* SiGe5N8 (space group Pm): PET-OMat-S (machine-learned potential) enthalpy of formation -0.27 eV atom⁻¹